Calculated properties

When In2 S1 Se1 (P-6m2, no. 187) is calculated with PBE+D3(BJ), the hole mass (harmonic mean over directions) is 0.155 m_e, the shear modulus (Hill average) is 15.59 GPa, the Young's modulus (Hill average) is 39.62 GPa, the elastic constant C11 is 68.48 GPa and the elastic constant C12 is 23.80 GPa.
When SnGe2O6 (C2) (+2.4% biaxial strain in the (001) plane, other dimensions held) is calculated with r2SCAN, the hole mass (harmonic mean over directions) is 4.496 m_e.